When the etch step (*O)3Si(OSi(CH3)3) + HCl(g) → (*O)3SiCl + Si(CH3)3(OH)(g) (HCl replacing OSi(CH3)3) on SiO2 (amorphous) with 2.1 × 10¹⁴ OSiMe3/cm² and 2.1 × 10¹⁴ OH/cm² (initial d(Si-O) = 1.59, 1.61, 1.65, 1.65 Å at the reacting Si, 1.59 Å bond broken, cell area 1.45 nm²) is calculated with r²SCAN+rVV10 (remark: one patch of a glass that a learned potential made; one site of one small amorphous model), the ZPE correction to E_ads (before reaction) is 0.05 eV and the zero-point correction ΔE_ZPE to the energy of reaction from isolated reactants to isolated products is 0.04 eV.